Within PBE, bcc In (110) (t_film = 21.5 Å) is found to have an average nearest-neighbor distance ⟨dNN⟩ of 3.256 Å, a film thickness measured between the outermost atomic centers of 18.65 Å and a shortest interatomic contact of 3.229 Å.